First-principles data

rhombohedral CrMo2N3 (R-3c) / GGA-PBE (remark: doubtful: it includes the strain energy of another functional's geometry) / ΔH_f: -0.4 eV atom⁻¹
rhombohedral Li2SbTaO6 (R3) / MACE-MPA-0+D3(BJ) (machine-learned potential) / elastic constant C44: 20.75 GPa / Poisson's ratio from the Hill-averaged bulk and shear moduli: 0.294 / longitudinal acoustic velocity (polycrystalline average): 4.673 km s⁻¹ / transverse elastic wave velocity in the polycrystal: 2.523 km s⁻¹ / Debye temperature (elastic): 374.9 K
orthorhombic Sn2MoTaS8 (Pmm2), under biaxial strain of +0.5% in the (010) plane / r²SCAN+D3(BJ) / a-axis lattice constant: 3.439 angstrom / b-axis length: 12.01 angstrom / c lattice constant: 6.191 angstrom / mass per unit volume: 5.005 g/cc / average nearest-neighbor distance: 2.475 angstrom / distance from tantalum to the closest atom in its first coordination shell: 2.467 angstrom
orthorhombic Ag3Co (Pmm2), +1.5% uniaxial strain parallel to [100] / GGA-PBEsol / net magnetic moment μ: 0.4 μB/atom